Calculated properties

According to DFT (LDA), SrMg2PtGa (I4mm) (remark: doubtful: it includes the strain energy of another functional's geometry) has a heat of formation of -0.56 eV/atom.

According to DFT (PBEsol), CsCuSe (Cmcm) (-1.2% uniaxial strain along [100]) has a lowest optical phonon frequency at Γ (imaginary shown as negative) of 22.61 cm⁻¹, an average electronic part of the relative permittivity of 4.595 and a zero-frequency electronic refractive index (directional average) of 2.144.

According to DFT (PBEsol), In2Ga3As2Sb3 (R3m) (+1% biaxial strain in the (10-10) plane) has a lowest optical phonon frequency at Γ (imaginary shown as negative) of 28.41 cm⁻¹.

At the DFT (PBEsol) level, La4S2TeSeH4 (C2/m) shows an atomic volume of 18.8 Å^3/atom.

According to DFT (r2SCAN), BaGa2Se4 (I4/m) has a volumetric mass density of 4.842 g/cc, a mean nearest-neighbour distance of 2.551 Å, a length of lattice vector a of 8.160 Å, a length of lattice vector c of 6.105 Å and an average distance from the Ga site to its 4 nearest neighbors of 2.421 Å. Experimentally, BaGa2Se4 (SrAl2Se4 type, Cccm) has a density of 4.78 g/cm³ (directly measured density).

According to DFT (PBEsol), NaSbSSe (R3m) has a bulk modulus B of 42 GPa.

According to hybrid DFT (HSE06), YWN3 (Pm) (-1.2% biaxial strain in the (001) plane) has a computed minimum vertical band gap of 1.372 eV.

According to DFT (LDA), CsScS2 (P63/mmc) (-3% uniaxial strain along [1-100]) has a lowest optical phonon frequency at Γ (imaginary shown as negative) of 54.17 cm⁻¹.

According to PET-OMat-S (machine-learned potential), CaLaMg4 (Imm2) (on the lattice of CaLaIn4) has a lowest optical phonon frequency at Γ (imaginary shown as negative) of 49.70 cm⁻¹.

According to PET-MAD-S 1.6 (machine-learned potential), Cd2HgZnSe4 (R3m) has an atomic volume of 27.5 Å^3/atom.

According to DFT (PBEsol), CsAgS (P4/nmm) has a computed band gap of 0.87 eV.

According to hybrid DFT (HSE06), LiTiNO (Pmmn) (remark: doubtful) has an electron band mass of 1.00 m0.

At the HISS level, NbRh3 (Pm-3m) (-3% biaxial strain in the (111) plane, other dimensions held) shows a computed band gap of 0.00 eV.

According to rVV10, HfSn2S3Se3 (R3) has a computed band gap of 0.32 eV.

At the HISS level, Ti2Mo (Fmmm) shows a density of states N(E) averaged over approximately EF ± 0.2 eV of 1.019 states/eV per atom and a ⟨vF⟩ of 3.050 10⁵ m/s.

According to hybrid DFT (HSE06), K2Na2SeTe (P4mm) has a computed band gap of 2.75 eV.